Within rev-vdW-DF2, LaPtGe2Sn in #107 is found to have a formation energy of -0.62 eV per atom.

Within r²SCAN, Lu3BiSb2O6 in #12 is found to have a formation energy of -2.53 eV per atom.

Within RPA@r²SCAN, Ta3Cr in P4/mmm is found to have a formation energy of 0.03 eV per atom.

Within r²SCAN+D3(BJ)-ATM+SOC, A15 Ta3Si in Pm-3n is found to have a formation energy of -0.32 eV per atom. Experimentally, Ta3Si (P42/n) has a formation enthalpy of -37 kcal/mol (298 K).